La$_5$RuPb$_2$ [Pbam, no. 55] was studied in r2SCAN+rVV10, where its volume equals 32 Å³ per atom.
Within the study of doping limits (r2SCAN+rVV10, against HSE06's band edges), Bi4As2Se3 [P-3m1] is found to have a n-type doping limit below the conduction-band bottom of -0.02 eV and a p-type doping limit above the valence-band top of 0.64 eV.
Within r2SCAN, NbFe$_3$Ni$_{12}$ [P4/mmm, no. 123] is found to have a volume of 11 Å³ per atom.
PdAl7W12O48 [P1] was studied in HSE06, where its computed least direct gap equals 2.51 eV.